First-principles data

Ba2Pt4SnGe3 (space group P-4m2) was studied in r2SCAN, where its Bader volume averaged over Ba sites equals 23.8 Å3, its Bader volume averaged over Pt sites equals 24.5 Å3, its Bader volume averaged over Sn sites equals 19.6 Å3 and its Bader volume averaged over Ge sites equals 17.2 Å3.
NiAs2O (space group P2_1/m) was studied in r2SCAN, where its Bader volume averaged over Ni sites equals 13.5 Å3, its Bader volume averaged over As sites equals 23.2 Å3 and its Bader volume averaged over O sites equals 14.6 Å3.
La2AgAu3In4 (space group P-4m2) was studied in r2SCAN, where its Bader volume averaged over La sites equals 24.6 Å3, its Bader volume averaged over Ag sites equals 22.5 Å3, its Bader volume averaged over Au sites equals 27.9 Å3 and its Bader volume averaged over In sites equals 21.6 Å3.
CsSmMo2O8 (space group P-3m1) was studied in r2SCAN, where its Bader volume averaged over Cs sites equals 36.9 Å3, its Bader volume averaged over Sm sites equals 16.1 Å3, its Bader volume averaged over Mo sites equals 11.7 Å3 and its Bader volume averaged over O sites equals 20.2 Å3.